Calculated properties

1. N on O's site in amorphous Ga-Zn oxide (Ga:Zn = 2:1), at an O site originally bonded to Ga at 1.85 Å, Ga at 1.92 Å, Zn at 2.20 Å, Zn at 2.24 Å: r2SCAN (remark: a learned potential made the glass; not checked against measurements, and a related check on crystals missed; a single hole may be bound too weakly; one site in one model; may include the glass's own relaxation) effective correlation energy U 0.42 eV
2. In-Ga-Zn oxide (amorphous, 3:1:2 metal atomic ratio), In atom (with a share of the trapped electrons; neighbours O at 2.13, 2.17 and 2.30 Å; nearest metal Ga at 2.59 Å; 5.25 Å from the defect) at an O vacancy holding one H (charge -1; as H on metal; the missing O was bonded to 2 In and 1 Ga; nearest metals In at 2.0 Å, In at 2.3 Å, Ga at 2.4 Å, Ga at 3.0 Å and Zn at 3.5 Å): r2SCAN (remark: not checked against measurements; a learned potential made the glass; metals trap two of the electrons, and in HSE06 such forms are almost never as stable as charge +1; without the cell's charged background, about 0.2 eV higher per unit of positive charge; with the core hole its sign may differ) initial-state In 1s binding-energy shift (relative to its element's mean in the defect-free film) 0.45 eV, initial-state In 1s binding-energy shift (relative to the same atom without the defect) -0.43 eV
3. amorphous In-Ga-Zn oxide (In:Ga:Zn = 5:1:3), In atom (bonded to 5 O; 3.42 Å from the defect) at an O vacancy holding one H (charge +1; as H on metal; the missing O was bonded to 3 In and 1 Zn; nearest metals In at 2.0 Å, In at 2.4 Å, In at 2.5 Å, Zn at 2.9 Å and In at 3.4 Å): r2SCAN (remark: not checked against measurements; a learned potential made the glass; the structure isn't a minimum in HSE06; without the cell's charged background, about 0.2 eV higher per unit of positive charge; with the core hole its sign may differ) initial-state In 1s binding-energy shift (relative to its element's mean in the defect-free film) -0.22 eV, initial-state In 1s binding-energy shift (relative to the same atom without the defect) 0.09 eV
4. Si on an outer site of N in free-standing monolayer WSi2N4: dielectric-dependent range-separated hybrid r²SCAN (remark: a shallow level, mostly set by the cell's size; depends on the cell's size; such values missed their lab check) transition level above valence band (0/-1) 0.80 eV, transition level below conduction band (0/-1) 2.46 eV, transition level relative to the vacuum level (0/-1) -4.99 eV
5. HF on θ = 0.25 ML O (fcc hollows, 2×2) on Pt(111), adsorbed as the whole molecule, 0.94 per square nanometre: r²SCAN+rVV10 net Bader charge on the adsorbate -0.01 e, work function change on adsorption 0.13 eV
6. gas-phase insertion Si(CH3)3(N(CH3)2) + SiCl2 → CH3N(CH3)Si(CH3)2SiCl2CH3: r²SCAN-D4//ωB97X-D3(BJ) reaction enthalpy at 298 K -169.6 kJ/mol
7. an adlayer of NH2 on Si-terminated C49-TiSi2(021) (axes a < c < b), 1.36 nm² cell: rev-vdW-DF2 (remark: the surface itself rearranges) work function (11.1 per nm²) 2.27 eV, mean Bader charge per adsorbate (11.1 per nm²) -0.78 e, work function (11.8 per nm²) 2.47 eV, mean Bader charge per adsorbate (11.8 per nm²) -0.78 e, work function (12.5 per nm²) 2.27 eV, mean Bader charge per adsorbate (12.5 per nm²) -0.78 e
8. the aqueous cleavage of the Si-N bond of Si(NH2)3-NHSiH3 (a cluster model of silicon nitride) by water (helped by H2SO4), 3 further explicit waters, etchant at 1 mol/L, its parts already together, associative path: r²SCAN-D4/SMD//B3LYP-D4 (remark: this method missed its lab check; the vibrations don't confirm a saddle) Gibbs energy of the sixth transition state relative to the separated reactants (H transfer, 25 °C) -84.2 kJ/mol
9. wurtzite GaN with 4.17% B on the cation sublattice, (0001) film with εxx = εyy = -3% in the film plane, one Ga46B2N48 SQS supercell, all dipoles reversed together via the layered hexagonal structure: HSE06 on r²SCAN+rVV10 geometries computed band gap (at the transition state) 2.93 eV
10. NiAl (Pm-3m, cubic), one B atom captured by the Ni monovacancy, 8 Al and 6 Ni around the boron atom: r2SCAN shortest B-Al distance 2.43 Å, shortest B-Ni distance 2.90 Å, distance of B from the nearest ideal Ni site (a vacated one) 0.00 Å
11. A-type La2O3, As at an interstitial site (As_i): HSE06 (remark: this charge state isn't settled) distance from the As atom to its nearest neighbour, O (charge +5) 1.87 Å, distance from the As atom to its nearest neighbour, O (charge +3) 1.77 Å, distance from the As atom to its nearest neighbour, O (charge -1) 1.82 Å, distance from the As atom to its nearest neighbour, La (charge -3) 2.76 Å
12. gas-phase dissociation In(EtCp)Me⁺ → InMe⁺ + EtCp: ωB97M-V//ωB97X-D3(BJ) (remark: not checked against measurements) dissociation energy at 0 K 2.87 eV
13. elementary step *Ru(tmm)(CO)2 → *Ru(CO)2 + *tmm over Ru(0001), tmm: trimethylenemethane: RPBE//rev-vdW-DF2 (remark: this method puts whole depositions too far uphill) reaction energy (each species adsorbed separately) -0.10 eV
14. β-Si3N4(0001) surface with 6.0 NH2/nm² and 6.0 NH/nm², reaction N-H* + SiMe3Cl → N-SiMe3* + HCl (first ligand exchange), A = 1.50 nm² per surface cell: rev-vdW-DF2//r²SCAN+rVV10 (remark: not checked against measurements) adsorption energy before reaction (negative if bound) -0.40 eV, reaction energy (from the separated reactants to the separated products) 0.35 eV, reaction energy (from the separated reactants to the adsorbed products, before desorption) 0.23 eV, desorption energy of the gaseous product 0.12 eV
15. monolayer MoS2 with 8.6 Cl per nm² adsorbed, surface area of 1.40 nm² per cell: r²SCAN+rVV10 (remark: a rebuilt layer, which a real surface needn't reach) mean Bader charge before the modification (surface Mo bonded to 1 Cl of the added atoms) 1.33 e, mean Bader charge after the modification (surface Mo bonded to 1 Cl of the added atoms) 1.42 e, mean length of the intact back bonds to S before the modification (surface Mo bonded to 1 Cl of the added atoms) 2.403 Å, mean length of the intact back bonds to S after the modification (surface Mo bonded to 1 Cl of the added atoms) 2.398 Å
16. N vacancy close to the GaN(0001)/Al2O3 interface, in GaN, 1.5 Å from interface 1 (GaN (0001), Ga face, against Al2O3), 4 Ga neighbours: r2SCAN (remark: one site in one model; one charge is only metastable; the defect moves or rebonds away from this site; includes a wider rearrangement of the stack; the same calculation in HSE06 missed its lab check) transition level above valence band of GaN (+1/0) 3.20 eV, transition level above valence band of GaN (+1/-1) 2.68 eV
17. dissociation of an isolated FeH2(CO)2 molecule into FeH(CO)2 and H⁻ upon capture of a free electron: ωB97M-V//ωB97X-D3(BJ) (remark: not checked against measurements; a ground state's spin is unsure) thermochemical threshold energy at 0 K 1.73 eV
18. the aqueous cleavage of the Si-N bond of Si(NH2)2(OH)-NHSiH3 (a cluster model of silicon nitride) by water (helped by H2PO4⁻), 3 further explicit waters, etchant at 1 mol/L, associative path: ωB97M-V/SMD//B3LYP-D4 (remark: this method missed its lab check; probably overstates the barrier, as another protonated group would leave first; ωB97M-V's Si-N barriers are far below those from measured etch rates) gas-phase electronic part of the Gibbs energy barrier at 25 °C 109.8 kJ/mol, continuum solvation part of the Gibbs energy barrier at 25 °C -61.4 kJ/mol, zero-point part of the Gibbs energy barrier at 25 °C 0.5 kJ/mol, thermal enthalpy part of the Gibbs energy barrier at 25 °C -2.7 kJ/mol, entropic (-TΔS) part of the Gibbs energy barrier at 25 °C 3.2 kJ/mol
19. Ir (Fm-3m, cubic), substitutional Fe (Fe_Ir): PBEsol on r²SCAN geometries magnetic moment of Fe 2.07 μB
20. the Ru adatom on Ru/Si-terminated CsCl-type RuSi(110), ideal cut: RPBE + transition-state theory with r²SCAN vibrations (remark: the same calculation in r2SCAN missed its lab check on pure metals' adatoms; its lowest form is Ru on Si's site plus Si adatom; uses lower magnetic states in which it wasn't relaxed) log10 of the defect's own diffusion coefficient in cm²/s at 300 °C (across [001]) -13.2, log10 of the surface mass-transport diffusivity δD in cm³/s at 100 °C (across [001], stoichiometric crystal) -62.4, log10 of the surface mass-transport diffusivity δD in cm³/s at 300 °C (across [001], stoichiometric crystal) -43.7, log10 of the surface mass-transport diffusivity δD in cm³/s at 400 °C (across [001], stoichiometric crystal) -38.6
21. gas-phase dissociative ionization e⁻ + Rh(Me-amd) → Rh⁺ + Me-amd + 2 e⁻, Me-amd: N,N'-dimethylacetamidinato: PBE0-D3(BJ)//ωB97X-D3(BJ) (remark: not checked against measurements; a ground state's spin is unsure; an atom's spin-orbit lowering may be too small) thermochemical threshold energy at 0 K 10.27 eV
22. aqueous [Co(NH3)5(OH)]²⁺, octahedral, singlet: B3LYP-D4/C-PCM with no outer waters shortest bond length from Co to ammonia 1.972 Å, longest bond length from Co to ammonia 1.989 Å, bond length from Co to hydroxide 1.901 Å
23. Al6Re (Cmcm, orthorhombic), N at an interstitial site (N_i): r2SCAN relaxation volume (224-site supercell) 9.8 Å³, distance from the defect atom to the nearest Al atom 1.80 Å
24. zinc-blende AlSb, Si-for-Al substitution (Si_Al): r²SCAN+rVV10 (remark: this charge state isn't settled) distance from the Si atom to its nearest neighbour, Sb (charge 0) 2.65 Å, displacement of the Si atom from the lattice site (charge 0) 0.10 Å, distance from the Si atom to its nearest neighbour, Sb (charge -1) 2.66 Å, displacement of the Si atom from the lattice site (charge -1) 1.75 Å